{"formula": "Ir₂SnSe₃", "sg": "No. 6", "xc": "r2SCAN+rVV10", "enthalpy of formation [eV atom⁻¹]": -0.42}
{"formula": "InSCl", "sg": "No. 11", "xc": "r2SCAN+rVV10", "enthalpy of formation [eV atom⁻¹]": -1.05}
{"formula": "AlInTe₃", "sg": "No. 169", "xc": "r2SCAN meta-GGA", "enthalpy of formation [eV atom⁻¹]": -0.49}
{"formula": "Au₂Ra₃", "sg": "No. 12", "xc": "r2SCAN meta-GGA", "enthalpy of formation [eV atom⁻¹]": -0.57}
{"formula": "triclinic IrTe₂", "case": "without spin polarization", "xc": "r2SCAN+rVV10", "enthalpy of formation [eV atom⁻¹]": -0.31}
{"formula": "spinel Ga₂ZnO₄", "xc": "HSE06 hybrid DFT", "enthalpy of formation [eV atom⁻¹]": -1.89}
{"formula": "Sn₆SiO₈", "sg": "No. 216", "xc": "r2SCAN meta-GGA", "enthalpy of formation [eV atom⁻¹]": -1.68}
{"formula": "RbCdCO₃F", "sg": "No. 174", "xc": "r2SCAN meta-GGA", "enthalpy of formation [eV atom⁻¹]": -1.93}
{"formula": "InMgLa", "sg": "No. 189", "xc": "r2SCAN meta-GGA", "enthalpy of formation [eV atom⁻¹]": -0.54}
{"formula": "CdPd₄CsTe₂", "sg": "No. 123", "xc": "r2SCAN meta-GGA", "enthalpy of formation [eV atom⁻¹]": -0.42}
{"formula": "Ag₃Li", "sg": "No. 194", "xc": "r2SCAN meta-GGA", "enthalpy of formation [eV atom⁻¹]": -0.11}
{"formula": "ThCr2Si2-type Ru₂BaAs₂", "xc": "r2SCAN meta-GGA", "enthalpy of formation [eV atom⁻¹]": -0.81}
{"formula": "CdS", "sg": "R-3m", "xc": "HSE06+D3", "enthalpy of formation [eV atom⁻¹]": -0.59, "measured": "CdS (α, wurtzite, P63mc): formation enthalpy -34.5 kcal/mol (298 K)"}
{"formula": "AlBe₂F₇", "sg": "No. 4", "xc": "r2SCAN+rVV10", "enthalpy of formation [eV atom⁻¹]": -3.65}
{"formula": "antifluorite PtK₂Cl₆", "xc": "r2SCAN meta-GGA", "enthalpy of formation [eV atom⁻¹]": -1.46, "measured": "formation enthalpy -299.5 kcal/mol (298 K)"}
{"formula": "BaBrO₄Cl", "sg": "No. 8", "case": "without spin polarization", "xc": "r2SCAN meta-GGA", "enthalpy of formation [eV atom⁻¹]": -0.87}
{"formula": "BaCuGe", "sg": "P63/mmc", "xc": "r2SCAN+rVV10", "enthalpy of formation [eV atom⁻¹]": -0.41}
{"formula": "GaNi₃Te₂", "sg": "No. 194", "xc": "r2SCAN+rVV10", "enthalpy of formation [eV atom⁻¹]": -0.31}
{"formula": "Rb2ZrSnTe4", "sg": "C2/c", "xc": "r2SCAN+rVV10", "enthalpy of formation [eV atom⁻¹]": -0.97}
{"formula": "Li15Cu8Sn6", "sg": "R-3m", "xc": "r2SCAN meta-GGA", "enthalpy of formation [eV atom⁻¹]": -0.27}
{"formula": "ordered Ga₀.₅Al₀.₅Br₂", "sg": "No. 121", "xc": "r2SCAN+D4", "enthalpy of formation [eV atom⁻¹]": -1.04}
{"formula": "ordered In₁.₅Al₀.₅O₃", "sg": "No. 146", "xc": "r2SCAN meta-GGA", "enthalpy of formation [eV atom⁻¹]": -2.15}
{"formula": "HgAg₂Pd", "sg": "No. 123", "xc": "DFT (PBEsol)", "enthalpy of formation [eV atom⁻¹]": -0.13}
{"formula": "CuSrSbOSe₂", "sg": "No. 11", "xc": "r2SCAN+rVV10", "enthalpy of formation [eV atom⁻¹]": -1.33}